Calculated properties

| Formula | Symmetry | Method | Electron-phonon mass enhancement parameter λ | Electron mean free path at 300 K [nm] |
|---|---|---|---|---|
| CrB-type YSi | Cmcm | DFT-PBEsol | 0.244 | 8.316 |